{"formula": "Br-terminated Si(100)-(2×1) (one Br per dimer atom)", "case": "one impact of a neutral 5 eV Cl atom, vertical incidence, aimed 0.1 Å from the highest Si, line passing 0.77 Å from an Br at z = +2.1 Å and 0.10 Å from an Si at z = 0 (z up from the top), slab 0 K, at the projectile's peak force", "xc": "r2SCAN+rVV10 on r2SCAN geometries", "remark": "not checked against measurements; one trajectory, not a mean", "P.E. w.r.t. the resting slab and a non-interacting projectile [eV]": 2.84}
{"formula": "restructured amorphous Si₃N₄ with fluorine and NH", "case": "one impact of a neutral 15 eV Ar atom, normal incidence, impact parameter 1.77 Å to H (0.7 Å above the top) and 1.30 Å to N (at the top), slab at 0 K, at the instant of peak force on the projectile", "xc": "PBEsol on r2SCAN geometries", "remark": "not checked against measurements; one trajectory, not a mean; a learned potential made the glass", "P.E. w.r.t. the resting slab and a non-interacting projectile [eV]": 7.33}